{"compound": "reaction CH3C(CH2)C(CH3)CH3* → dmbd* + H* on Ru/Si-terminated CsCl-type RuSi(110)", "system": "dmbd: 2,3-dimethylbutadiene", "method": "r2SCAN+rVV10//rev-vdW-DF2", "remark": "the same calculation in rev-vdW-DF2 missed its lab check", "activation energy from the adsorbed reactant [eV]": 0.73}
{"compound": "perovskite SrTiO3 with 1 W for Ti and 1 Sr vacancy in 8 formula units", "system": "lowest arrangement found, stress-free, space group R3, pseudocubic axes a ≤ b ≤ c, single domain at 0 K and fixed strain", "method": "LDA", "remark": "the same calculation in r2SCAN+rVV10 missed its lab check; the cell is polar, so this may be a frozen ferroelectric's response; omits the quantum motion that keeps real SrTiO3 non-polar", "average static dielectric constant": 114, "static εr (E ∥ a)": 114, "total (electronic + ionic) dielectric constant along b": 114, "static k value in the c direction": 114}